Computed values

Tl4AsP3S8Se8 [C2, monoclinic] was studied in r2SCAN, where its mean distance from the Tl site to its 4 nearest neighbours equals 2.650 Å.